Computed values

Task: estimate the B3LYP-D4/C-PCM result for the first intermediate in the aqueous cleavage of the Sc-O bond of Sc(OH)2(H2O)-OSi(OH)3 (a cluster model of a silicate of Sc) by H3PO4 (3 further explicit waters, etchant at 1 mol/L, a path on which the metal first binds the new group; at this point: with the bond whole and a new group other than water on the metal).
Answer: Sc-O distance (bond to the leaving group) 1.949 Å

Q: What does ωB97X-D3(BJ) give for the gas-phase protolysis Sc(Me-amd)3 + H2O2 → Sc(Me-amd)2(OOH) + HMe-amd (HMe-amd: N,N'-dimethylacetamidine, Me-amd: N,N'-dimethylacetamidinate)?
A: The Sc-O distance (new bond in the first product) is 2.00 Å, the Sc-O Mayer bond order (new bond in the first product) is 1.14, the Hirshfeld charge on the Sc in the first product is 0.53 e, the H-N distance (new bond in the second product) is 1.00 Å and the H-N Mayer bond order (new bond in the second product) is 0.97.